{"compound": "Fe1 Sb2 Zr6", "space_group": "P-62m, hexagonal", "system": "titanium on the zirconium site (13-fold site), 2.78% Ti", "method": "r²SCAN+SOC", "density of states within about 0.4 eV of the Fermi energy [states/eV per atom]": 0.910}
{"compound": "Eu2 I1 P1", "space_group": "R-3m, rhombohedral", "system": "neutral missing europium atom, 28-atom cell", "method": "DFT-PBEsol", "remark": "doubtful: the average over energy may be far from the value at the Fermi level itself, and can even change the other way", "density of states within about 0.4 eV of the Fermi energy [states/eV per atom]": 3.547}
{"compound": "Bi1 La4 P2 Te1", "space_group": "P2/m, monoclinic", "method": "DFT (r2SCAN)", "density of states within about 0.4 eV of the Fermi energy [states/eV per atom]": 0.334}
{"compound": "Cu1 Sn4 Ti1", "space_group": "P4/mcc, tetragonal", "system": "zirconium on the titanium site, 1 in 4", "method": "SOGGA", "density of states within about 0.4 eV of the Fermi energy [states/eV per atom]": 0.632}
{"compound": "Mo1 Ta2", "space_group": "P-3m1, trigonal", "method": "HSE12", "density of states within about 0.4 eV of the Fermi energy [states/eV per atom]": 0.733}
{"compound": "NbRu2Al", "space_group": "Fm-3m", "system": "Au substituting for Al, 1 in 8", "method": "DFT (r2SCAN)", "density of states within about 0.4 eV of the Fermi energy [states/eV per atom]": 0.353}
{"compound": "Mo1 Ta2 W5", "space_group": "Pbam, orthorhombic", "system": "neutral missing tantalum atom, 32-atom cell", "method": "hybrid DFT (HSE06)", "density of states within about 0.4 eV of the Fermi energy [states/eV per atom]": 0.428}
{"compound": "TaWSi", "space_group": "Pnma", "method": "hybrid DFT (HSE06)", "density of states within about 0.4 eV of the Fermi energy [states/eV per atom]": 0.488}
{"compound": "As3 W2", "space_group": "C2/m, monoclinic", "system": "cobalt on the tungsten site (6-fold site), 1 in 12", "method": "HSE03", "density of states within about 0.4 eV of the Fermi energy [states/eV per atom]": 0.281}
{"compound": "Ga9 Sc2 Ti1", "space_group": "P4/mmm, tetragonal", "method": "r²SCAN+D3(BJ)", "density of states within about 0.4 eV of the Fermi energy [states/eV per atom]": 0.366}
{"compound": "Al6 Co5 Ir1", "space_group": "C2/m, monoclinic", "system": "copper on the cobalt site (site 1 of 3), 1 in 15", "method": "hybrid DFT (HSE06)", "density of states within about 0.4 eV of the Fermi energy [states/eV per atom]": 0.254}
{"compound": "Al5 Co4 V1", "space_group": "P4/mmm, tetragonal", "system": "neutral missing cobalt atom (site 2 of 2), 40-atom cell", "method": "MS-B86bl", "density of states within about 0.4 eV of the Fermi energy [states/eV per atom]": 0.453}
{"compound": "Al1 Mo3 N6 W2", "space_group": "P3m1, trigonal", "system": "neutral missing tungsten atom (site 2 of 2), 48-atom cell", "method": "DFT (LDA)", "density of states within about 0.4 eV of the Fermi energy [states/eV per atom]": 0.526}
{"compound": "Hf3ZrCN3", "space_group": "Pm-3m", "system": "O substituting for N, 1 in 12", "method": "MS-B86bl", "density of states within about 0.4 eV of the Fermi energy [states/eV per atom]": 0.270}
{"compound": "N6 Nb1 Ti1 W4", "space_group": "Pmm2, orthorhombic", "system": "carbon on the nitrogen site (site 1 of 4), 1 in 12", "method": "DFT-PBEsol", "density of states within about 0.4 eV of the Fermi energy [states/eV per atom]": 0.379}
{"compound": "Al8 Cu4 La1", "space_group": "Immm, orthorhombic", "system": "neutral aluminum interstitial, 26-atom cell", "method": "DFT (r2SCAN)", "density of states within about 0.4 eV of the Fermi energy [states/eV per atom]": 0.336}
{"compound": "C2 Se1 Te1 Zr4", "space_group": "P-6m2, hexagonal", "system": "tin on the zirconium site (site 1 of 2), 1 in 16", "method": "HISS", "density of states within about 0.4 eV of the Fermi energy [states/eV per atom]": 0.217}
{"compound": "Y2CuZnAs2O2", "space_group": "P-4m2", "system": "neutral As vacancy, 32-atom cell", "method": "DFT (r2SCAN)", "density of states within about 0.4 eV of the Fermi energy [states/eV per atom]": 0.202}
{"compound": "GaBPSb", "space_group": "Cm", "method": "DFT-PBEsol", "density of states within about 0.4 eV of the Fermi energy [states/eV per atom]": 0.088}
{"compound": "gamma-TiAl", "space_group": "P4/mmm", "system": "Mg substituting for Al, 6.25% Mg", "method": "hybrid DFT (HSE06)", "density of states within about 0.4 eV of the Fermi energy [states/eV per atom]": 0.622}
{"compound": "Al3 As2 Ga5 N6", "space_group": "P3m1, trigonal", "system": "neutral antisite arsenic on the gallium sublattice (site 5 of 5), 48-atom cell", "method": "DFT (r2SCAN)", "density of states within about 0.4 eV of the Fermi energy [states/eV per atom]": 0.077}
{"compound": "YCo2Si2", "space_group": "I4/mmm", "system": "Fe substituting for Co, 10% Fe", "method": "HISS", "density of states within about 0.4 eV of the Fermi energy [states/eV per atom]": 0.217}
{"compound": "C2 N4 Nb5 W1", "space_group": "Imm2, orthorhombic", "system": "titanium on the niobium site (site 1 of 3), 1 in 10", "method": "DFT (r2SCAN)", "density of states within about 0.4 eV of the Fermi energy [states/eV per atom]": 0.376}
{"compound": "Cu1 La1 Ni1 Y1", "space_group": "Amm2, orthorhombic", "system": "neutral missing yttrium atom, 24-atom cell", "method": "DFT (r2SCAN)", "density of states within about 0.4 eV of the Fermi energy [states/eV per atom]": 0.782}
{"compound": "Ni1 Pd3 Si4", "space_group": "Pm, monoclinic", "method": "TASK", "density of states within about 0.4 eV of the Fermi energy [states/eV per atom]": 0.262}
{"compound": "As2 Co2 Ni3", "space_group": "Ibam, orthorhombic", "method": "hybrid DFT (HSE06)", "density of states within about 0.4 eV of the Fermi energy [states/eV per atom]": 0.460}
{"compound": "Mg3ZrCu4", "space_group": "R-3m", "system": "neutral Zr-on-Mg antisite (14-fold site), 32-atom cell", "method": "DFT-PBEsol", "density of states within about 0.4 eV of the Fermi energy [states/eV per atom]": 0.486}
{"compound": "Fe2 Si3", "space_group": "P-3m1, trigonal", "method": "DFT (LDA)", "density of states within about 0.4 eV of the Fermi energy [states/eV per atom]": 0.621}
{"compound": "B1 Ca1 Si1", "space_group": "P-6m2, hexagonal", "system": "carbon on the boron site, 8.33% C", "method": "DFT (r2SCAN)", "density of states within about 0.4 eV of the Fermi energy [states/eV per atom]": 0.285}
{"compound": "LaAl", "space_group": "Cmcm", "method": "r²SCAN+SOC", "density of states within about 0.4 eV of the Fermi energy [states/eV per atom]": 0.602}
{"compound": "Pb1 Pd1 Yb1", "space_group": "P-62m, hexagonal", "system": "gold on the palladium site (next to 3 Pb and 6 Yb), 16.7% Au", "method": "DFT (r2SCAN)", "remark": "doubtful: the average over energy may be far from the value at the Fermi level itself, and can even change the other way", "density of states within about 0.4 eV of the Fermi energy [states/eV per atom]": 4.554}
{"compound": "In5 Sc3", "space_group": "Cmmm, orthorhombic", "system": "gallium on the indium site (site 3 of 3), 1 in 20", "method": "hybrid DFT (HSE06)", "density of states within about 0.4 eV of the Fermi energy [states/eV per atom]": 0.456}